First-principles data

According to r²SCAN, TiTaCu2Si4 in #99 has a mean Ti Bader volume of 9.8 Å3, a mean Ta Bader volume of 14.2 Å3, a mean Cu Bader volume of 11.8 Å3 and a mean Si Bader volume of 15.5 Å3.